Simulation summary

| Crystal | Case | Theory | Remark | Intrinsic coercive field from the path's steepest slope (forward) [MV/cm] | Intrinsic coercive field from the path's steepest slope (backward) [MV/cm] |
|---|---|---|---|---|---|
| wurtzite AlN with silicon substituted on 6.25% of cation sites and a compensating cation-vacancy concentration of 2.08% of cation sites | zero stress, single Al44Si3N48 SQS, homogeneous polarization switching via the nonpolar h-BN-like phase | DFT (LDA) | the same calculation in r2SCAN+rVV10 missed its lab check; real films switch at far lower fields | 27.4 | 27.5 |
| 75% Zr-substituted polar orthorhombic HfO2 (Pca21) with layer-by-layer dopant filling of adjacent cation planes normal to b | Zr24Hf8O64 cell at zero stress, coherent polarization reversal along the Pbcm pathway, O ions moving across the cation planes | r2SCAN+rVV10 | this method missed its lab check; real films switch at far lower fields | 14.6 | 14.6 |
| wurtzite GaN with 25% Sc on the cation sublattice | (0001) thin film, in-plane biaxial strain +3%, one Ga36Sc12N48 quasirandom supercell, homogeneous ferroelectric switching along the path through the planar h-BN-like configuration | DFT (LDA) | the same calculation in r2SCAN+rVV10 missed its lab check; real films switch at far lower fields | 20.0 | 19.9 |
| Pca2₁ ZrO2 | (111) film, -3% biaxial strain, homogeneous switching via the tetragonal phase | DFT (LDA) | the same calculation in r2SCAN+rVV10 missed its lab check; the tetragonal structure is distorted; real films switch at far lower fields | 11.5 | 11.5 |
| Pca2₁ HfO2 with 3.12% Ca on cation sites, compensated by vacancies on 1.56% of O sites | +2% biaxially strained (001) film, disorder represented by a single Hf31CaO63 SQS, concerted polarization flip, polar and spacer layers exchanging roles | DFT (r2SCAN) | the same calculation in r2SCAN+rVV10 missed its lab check; real films switch at far lower fields | 25.9 | 17.0 |
| Sn-doped, O-deficient polar orthorhombic Pca2_1 HfO2 with Sn on 3.12% of cation sites and uncompensated vacancies on 1.56% of O sites | stress-free cell, one SQS of composition Hf31SnO63, uniform +P to -P reversal, polar ↔ spacer layers | r2SCAN+rVV10 | this method missed its lab check; another path to the same state is lower; real films switch at far lower fields | 16.3 | 14.0 |
| polar orthorhombic (Pca21) ZrO2 with La on 3.12% of the cation sites, Gd on 3.12% of the cation sites and compensating vacancies on 1.56% of the O sites | stress-free, one quasi-random Zr30LaGdO63 cell, uniform polarization reversal with oxygen crossing the cation planes, through Pbcm | DFT (LDA) | the same calculation in r2SCAN+rVV10 missed its lab check; real films switch at far lower fields | 14.8 | 15.3 |
| Pca2₁ ZrO2 with 6.25% Gd on cation sites, compensated by vacancies on 1.56% of O sites | (111) film, -1% biaxial strain, Zr30Gd2O63 SQS cell, homogeneous polarization switching via the tetragonal phase | DFT (LDA) | the same calculation in r2SCAN+rVV10 missed its lab check; real films switch at far lower fields | 11.0 | 7.7 |
| polar orthorhombic (Pca21) ZrO2 with Al on 3.12% of the cation sites, Ga on 3.12% of the cation sites and compensating vacancies on 1.56% of the O sites | stress-free, one quasi-random Zr30AlGaO63 cell, uniform polarization reversal with oxygen crossing the cation planes, through Pbcm | DFT (r2SCAN) | the same calculation in r2SCAN+rVV10 missed its lab check; real films switch at far lower fields | 15.7 | 12.9 |
| HfO2:Te (Pca2₁, Te on 6.25% of cation sites) | fully relaxed, one Hf30Te2O64 SQS, uniform shift-across (SA) switching path through Pbcm, O passing through the cation planes | DFT (LDA) | the same calculation in r2SCAN+rVV10 missed its lab check; real films switch at far lower fields | 19.4 | 19.4 |
| polar orthorhombic (Pca21) ZrO2 with La on 3.12% of the cation sites, Ga on 3.12% of the cation sites and compensating vacancies on 1.56% of the O sites | stress-free, one quasi-random Zr30LaGaO63 cell, uniform polarization reversal with the polar and spacer layers swapping roles | DFT (PBEsol) | the same calculation in r2SCAN+rVV10 missed its lab check; real films switch at far lower fields | 8.9 | 6.0 |
| polar orthorhombic (Pca21) Hf0.5Zr0.5O2 with Dy on 6.25% of the cation sites and compensating vacancies on 1.56% of the O sites | stress-free, one quasi-random Hf15Zr15Dy2O63 cell, uniform polarization reversal through the tetragonal structure | r2SCAN+rVV10 | this method missed its lab check; real films switch at far lower fields | 10.7 | 8.3 |
| polar orthorhombic (Pca21) HfO2 with Al on 6.25% of the cation sites, compensating vacancies on 1.56% of the O sites and uncompensated vacancies on 1.56% of the O sites | stress-free, one quasi-random Hf30Al2O62 cell, uniform polarization reversal with the polar and spacer layers swapping roles | DFT (r2SCAN) | the same calculation in r2SCAN+rVV10 missed its lab check; real films switch at far lower fields | 14.8 | 7.8 |
| wurtzite AlN with germanium substituted on 12.5% of cation sites and a compensating cation-vacancy concentration of 4.17% of cation sites | zero stress, single Al40Ge6N48 SQS, homogeneous polarization switching via the nonpolar h-BN-like phase | DFT (PBEsol) | the same calculation in r2SCAN+rVV10 missed its lab check; real films switch at far lower fields | 26.6 | 25.0 |
| wurtzite Ga0.75Sc0.25N with Y on 16.7% of the cation sites | stress-free, one quasi-random Ga28Sc12Y8N48 cell, uniform polarization reversal through the layered hexagonal structure | DFT (PBEsol) | the same calculation in r2SCAN+rVV10 missed its lab check; real films switch at far lower fields | 13.8 | 14.8 |
| wurtzite-structure ZnO | (0001) film with ε_xx = ε_yy = -2% in the film plane, all dipoles reversed together via the layered hexagonal structure | DFT (r2SCAN) | the same calculation in r2SCAN+rVV10 missed its lab check; real films switch at far lower fields | 40.5 | 40.5 |
| polar orthorhombic (Pca21) ZrO2 with Mg on 3.12% of the cation sites and compensating vacancies on 1.56% of the O sites | (001) film at +1% biaxial strain, one quasi-random Zr31MgO63 cell, uniform polarization reversal with oxygen crossing the cation planes, through Pbcm | DFT (PBEsol) | the same calculation in r2SCAN+rVV10 missed its lab check; real films switch at far lower fields | 14.3 | 14.1 |
| polar orthorhombic (Pca21) Hf0.5Zr0.5O2 with Fe on 18.8% of the cation sites and compensating vacancies on 4.69% of the O sites | stress-free, one quasi-random Hf13Zr13Fe6O61 cell, uniform polarization reversal through the tetragonal structure | DFT (PBEsol) | the same calculation in r2SCAN+rVV10 missed its lab check; an electronic state is unsure; the tetragonal structure is no minimum here, so the path may pass by others; real films switch at far lower fields | 10.6 | 8.4 |
| Sn-doped, O-deficient polar orthorhombic Pca2_1 HfO2 with Sn on 6.25% of cation sites and uncompensated vacancies on 1.56% of O sites | zero stress, one Hf30Sn2O63 SQS supercell, coherent switching path through the t-phase | DFT (r2SCAN) | the same calculation in r2SCAN+rVV10 missed its lab check; the tetragonal structure is distorted; real films switch at far lower fields | 15.6 | 11.5 |
| wurtzite GaN with B on 16.7% of the cation sites | (0001) film at -3% biaxial strain, one quasi-random Ga40B8N48 cell, uniform polarization reversal through the layered hexagonal structure | r2SCAN+rVV10 | this method missed its lab check; real films switch at far lower fields | 47.9 | 46.1 |
| orthorhombic Pca2_1 ZrO2 with Al and Sc on 3.12% and 3.12% of the cation sites and compensating V_O on 1.56% of the O sites | zero stress, one Zr30AlScO63 SQS supercell, coherent switching path through the t-phase | DFT (PBEsol) | the same calculation in r2SCAN+rVV10 missed its lab check; real films switch at far lower fields | 7.5 | 5.1 |
| Pca2₁ Hf0.5Zr0.5O2 with 3.12% Mg on cation sites, compensated by vacancies on 1.56% of O sites | (111)-oriented film at +3% epitaxial strain, biaxial, one Zr16Hf15MgO63 special quasirandom structure, uniform switching through the Pbcm phase, oxygen ions passing through the cation planes | DFT (r2SCAN) | the same calculation in r2SCAN+rVV10 missed its lab check; real films switch at far lower fields | 17.2 | 16.9 |
| HfO2:Ti (Pca2₁, Ti on 6.25% of cation sites) | -3% biaxially strained (111) film, disorder represented by a single Hf30Ti2O64 SQS, concerted polarization flip, polar and spacer layers exchanging roles | DFT (r2SCAN) | the same calculation in r2SCAN+rVV10 missed its lab check; real films switch at far lower fields | 18.6 | 17.1 |
| polar orthorhombic (Pca21) HfO2 with Y on 3.12% of the cation sites and F on 1.56% of the anion sites | stress-free, one quasi-random Hf31YO63F cell, uniform polarization reversal through the tetragonal structure | DFT (r2SCAN) | the same calculation in r2SCAN+rVV10 missed its lab check; real films switch at far lower fields | 18.6 | 18.1 |